First-principles data

Task: estimate the r²SCAN result for a lithium atom occupying a nickel lattice site (Li<sub>Ni</sub>) in cubic NiSi<sub>2</sub> in Fm-3m.
Answer: QTAIM atomic charge q(Li) 0.79 e, local magnetic moment on Li 0 μ_B, defect relaxation volume 4.3 Å3 and shortest Li-Si interatomic distance 2.35 Å

Q: What does r²SCAN give for the lithium–vacancy complex (Li<sub>Mg</sub>–V<sub>O</sub>) in rocksalt MgO (charge -1, atom: Li with 5 O at 2.08 to 2.17 Å, part of the defect) (remark: leaves out electrons in basins with no nucleus)?
A: The net Bader charge on Li in the ground state is 0.85 e.